Computed values

- amorphous form of InGaZnO4, O atom (neighbours Ga at 1.83 Å (which has 5 O), In at 2.08 Å (6 O), In at 2.25 Å (6 O)), no defects, quench #3, broadening = 1 eV, energy calibrated to expt. ZnO peak: r²SCAN with half a core hole (remark: not checked against measurements; a learned potential made the glass) absolute height of the 1st of 3 peaks in the oxygen K-edge absorption spectrum 1.22 Mb, O K-edge XAS peak cross-section (peak 2 of 3) 0.69 Mb, O K-edge XANES peak cross-section (peak 3 of 3) 0.69 Mb